Computed values

Compound	System	Method	net spin magnetization integrated over the cell [μ_B]	Largest on-site spin moment [μ_B]
gallium antimonide (GaSb)	vanadium-on-gallium substitution, 1 in 16	PBEsol	2	1.936